Task: estimate the r2SCAN + SOC result for C6H2N14O4 (P21/c).
Answer: valence-band spin splitting 0.00 meV, valence-band spin-splitting coefficient α 0.00 eV Å, spin splitting Δ$_{CB}$ 0.00 meV and conduction-band spin-splitting constant α 0.00 eV Å

Q: What does DFT (r2SCAN) give for tetragonal Ni$_{12}$Ga$_{3}$Sn (P4/mmm, No. 123)?
A: The magnetic moment is 0.2 μB per atom.

Q: What does DFT (r2SCAN) give for Cs3Pb2CuF9 (C2/m)?
A: The abs(m$_{spin}$) on Cu (SOC) is 0.75 μ_B.

Task: estimate the r2SCAN+rVV10 result for orthorhombic KNp$_{2}$Se$_{6}$ (Immm, No. 71).
Answer: unscreened Drude plasma frequency ħω_p 0.89 eV, first (lowest) plasmon energy 16.20 eV, total solar absorptance of an opaque surface 77 %, visible light transmittance of a 10 nm film 71 % and average interband contribution to Im(ε) in the 800–2500 nm range 3.2

Task: estimate the DFT (r2SCAN) result for orthorhombic Y$_{2}$CoSn$_{6}$ (Cmmm, No. 65).
Answer: mean atoms-in-molecules (AIM) charge on Y 1.56 e, mean atoms-in-molecules (AIM) charge on Co -0.50 e and mean atoms-in-molecules (AIM) charge on Sn -0.44 e

Q: What does r2SCAN+rVV10 give for monoclinic YAtCl$_{2}$ (C2/m, No. 12)?
A: The m*$_{DOS}$,h is 7.7 m0, the VB effective density of states at 300 K is 5.3e+20 per cm³ and the ΔE(VB1–VB2) is 0.12 eV.

Task: estimate the r2SCAN + SOC result for Li2Ca4Si4O13 (P-1).
Answer: band gap E$_{g}$ including spin-orbit coupling (r2SCAN) 5.21 eV

Q: What does DFT (r2SCAN) give for cubic Ti$_{2}$Rh$_{6}$B (Fm$\bar{3}$m, No. 225)?
A: The enthalpy of formation is -0.7 eV atom⁻¹.

Q: What does DFT (r2SCAN) give for rhombohedral PdPt$_{2}$Ag (R$\bar{3}$m, No. 166)?
A: The magnetic moment is 0.2 μB per atom.

Q: What does r2SCAN+U give for Mg30CoNbO32 (P4/mmm)?
A: The avg. Bader vol. (Mg) is 4.5 Å³, the avg. Bader vol. (Co) is 10.9 Å³, the avg. Bader vol. (Nb) is 11.7 Å³ and the avg. Bader vol. (O) is 14.0 Å³.

Q: What does DFT (r2SCAN) give for orthorhombic Y$_{2}$RhSe (Cmcm, No. 63)?
A: The stiffness matrix element C$_{44}$ is 45.6 GPa, the stiffness matrix element C$_{55}$ is 55.4 GPa and the stiffness matrix element C$_{66}$ is 31.2 GPa.

Task: estimate the DFT (r2SCAN) result for tetragonal Ti$_{2}$Co$_{2}$Au (P4/mbm, No. 127).
Answer: atomic volume 14 Å³/atom